Simulation summary

* α-SeSn in #62, Sb_Sn center, in the growth that favours it most: r2SCAN+rVV10 with HSE06 band edges (remark: further charges may be stable) formation energy with Fermi level in mid gap 0.27 eV
* YPd2O4 in I41/a, (211) surface, ending in Pd over 2 O: r2SCAN work function 4.70 eV
* AgGaGeS₄ in #82, Ge_Ga center: r2SCAN with HSE06 band edges unpaired electrons (charge +1) 0.00, unpaired electrons (charge 0) 1, unpaired electrons (charge -1) 0.00
* BaO₅Si₂ in #15, V_Ba center, site 8f at 0.16 0.45 0.44: r2SCAN with HSE06 band edges (remark: further charges may be stable) unpaired electrons (charge -1) 1, unpaired electrons (charge -2) 0.00
* Si2N2O in Cmc21, B on Si's site next to N on O's site: PBE0 transition level above valence band (+2/+1) 0.81 eV, transition level above valence band (+1/0) 1.27 eV, transition level above valence band (0/-1) 2.24 eV, transition level above valence band (-1/-2) 4.13 eV
* LaMoO4F in C2/m, (110) surface, ending in half a plane of O over half a plane of O and Mo, from the bulk band edges: r2SCAN ionization potential 8.67 eV
* ordered W₀.₅Mo₀.₅O₂(100) surface in #2, top layer half a layer of Mo, then O: r2SCAN outer atoms move out from slab middle (Mo) -0.39 Å
* AlAs, S migration by the vacancy mechanism, zinc-blende, on As's site, paired with a vacancy of As, charge -2: CCSD(T) embedded in RPA+ (remark: The program warned of gap_may_close; this method missed its lab check) migration barrier (in all three dimensions) 2.82 eV
* Bi₂Te₃ in #12, I_Te center, site 4i at 0.43 0 0.14: HSE06 transition level above valence band (+1/0) 0.54 eV, transition level below conduction band (+1/0) 0.00 eV
* Al₄O₁₅Sr₆Y₂(100) surface in #5, top layer O, then O and SrYO, from the bulk band edges: HSE06 ionization potential 6.83 eV
* CoGeMg in #129, neutral V_Mg center, Mg-rich: r2SCAN unrelaxed formation energy 1.61 eV, change of net moment 0.0 μB
* Sc3RuC4 in Immm: r2SCAN nearest neighbours (C–C) 1.42 Å, nearest neighbours (Ru–C) 2.22 Å, nearest neighbours (Sc–C) 2.35 Å